First-principles data

At the r2SCAN+rVV10 level, amorphous 61.9Nb2O5-17.1La2O3-11.4Bi2O3-9.5SiO2 (mol%) (remark: a learned potential made the glass) shows a harmonic lattice specific heat CV at 100 K of 0.181 J/g·K, a harmonic lattice specific heat CV at 150 K of 0.263 J/g·K, a harmonic lattice specific heat CV at 200 K of 0.325 J/g·K, a harmonic lattice specific heat CV at 250 K of 0.372 J/g·K, a harmonic lattice specific heat CV at 300 K of 0.406 J/g·K and a harmonic lattice specific heat CV at 400 K of 0.452 J/g·K.
According to r2SCAN+rVV10, amorphous 58.6ZrO2-14.9La2O3-13.8TiO2-12.6SiO2 (mol%) (remark: a learned potential made the glass) has a mean Z*_La of 4.26 e, a mean Z*_O of -2.46 e, a mean Z*_Si of 3.47 e, a mean Z*_Ti of 4.39 e and a mean Z*_Zr of 4.99 e.
At the r2SCAN+rVV10 level, amorphous As15Ge12Se63Te10 (remark: a learned potential made the glass; its conductivities tend to be high) shows a κ_min (Cahill-Pohl, 300 K) of 0.24 W/mK, a Cahill–Pohl κ_min(T → ∞) of 0.25 W/mK, a longitudinal sound velocity vl of 2.10 km s⁻¹ and a transverse sound velocity vt of 1.14 km s⁻¹.
At the DFT (r2SCAN) level, amorphous 70Al2O3-21Ta2O5-9La2O3 (mol%) (remark: a learned potential made the glass) shows a total dielectric constant (electronic + ionic) of 12.860.
At the hybrid DFT (HSE06) level, interstitial H in amorphous Si2N2O (mean over sites) (remark: this method missed its lab check in oxides; a learned potential made the glass; only 5 of 12 sites gave a value) shows a vertical charge transition level above the VBM, charge 0 to +1 of 0.95 eV, an Ec − E_vert(0→+1) of 3.84 eV, a vertical charge transition level above the VBM, charge 0 to -1 of 4.39 eV and an Ec − E_vert(0→-1) of 0.37 eV.
At the r2SCAN+rVV10 level, amorphous La80Ti20 oxide (remark: a learned potential made the glass; this method failed its lab check; its conductivities tend to be low) shows a κAF(300 K) of 0.745 W/mK and a thermal diffusivity D at T = 300 K of 0.344 mm²/s.
According to r2SCAN+rVV10, amorphous La0.52Al0.48O0.93N0.38 (remark: a learned potential made the glass; this method failed its lab check; its conductivities tend to be low) has a kAF (T = 600 K) of 0.873 W/mK.
At the r2SCAN with HSE06's shift level, amorphous Al0.3Si0.28Ba0.22B0.2O1.02N0.34 (remark: a learned potential made the glass) shows a calculated Tauc gap of 4.981 eV and an index of refraction (n) for 633 nm light of 1.717.
At the DFT (r2SCAN) level, amorphous Co87Zr13 (remark: a learned potential made the glass; some cells are partly ordered) shows a harmonic lattice specific heat CV at 100 K of 0.231 J/g·K, a harmonic lattice specific heat CV at 150 K of 0.302 J/g·K, a harmonic lattice specific heat CV at 200 K of 0.337 J/g·K, a harmonic lattice specific heat CV at 250 K of 0.356 J/g·K, a harmonic lattice specific heat CV at 300 K of 0.367 J/g·K and a harmonic lattice specific heat CV at 400 K of 0.379 J/g·K.
At the r2SCAN with HSE06's shift level, amorphous As27Ge21Si18Se34 (remark: a learned potential made the glass; this method failed a lab check: Tauc gap, between like materials) shows a calculated Tauc gap of 0.931 eV.
According to r2SCAN+rVV10, amorphous 28.6Ga2O3-57.1SnO2-14.3In2O3 (mol%) (remark: a learned potential made the glass) has a mean Z*_Ga of 3.05 e, a mean Z*_In of 3.34 e, a mean Z*_O of -2.07 e and a mean Z*_Sn of 4.08 e.
According to r2SCAN+rVV10, amorphous As44Ge20Se36 (remark: a learned potential made the glass; its conductivities tend to be high) has a κ_min (Cahill-Pohl, 300 K) of 0.31 W/mK, a Cahill–Pohl κ_min(T → ∞) of 0.31 W/mK, a longitudinal sound velocity vl of 2.47 km s⁻¹ and a transverse sound velocity vt of 1.34 km s⁻¹.
According to r2SCAN+rVV10, amorphous 51.3ZnO-25.6GeO2-20.5WO3-2.6Al2O3 (mol%) (remark: a learned potential made the glass) has a mass per unit volume of 5.36 g/cm3.
At the DFT (r2SCAN) level, gold at the zirconium position in amorphous Zr33.33O66.67 (mean over sites) (remark: the same calculation in HSE06 failed its lab check; a learned potential made the glass) shows a trap level Et − Ev (0/−) of 0.57 eV, a trap level Et − Ev (−/2−) of 2.25 eV, a trap level Et − Ev (2−/3−) of 1.78 eV and a trap level Et − Ev (−/3−) of 2.02 eV.
At the a learned potential level, amorphous Sb24As5Te45.4S25.6 shows a mass per unit volume of 5.182 g/cm3, a number density of 31.476 atoms/nm³ and an average coordination number of 2.647.
At the a learned potential level, amorphous Ge33Te67 shows a mass per unit volume of 5.317 g/cm3, a number density of 29.253 atoms/nm³ and an average coordination number of 2.789.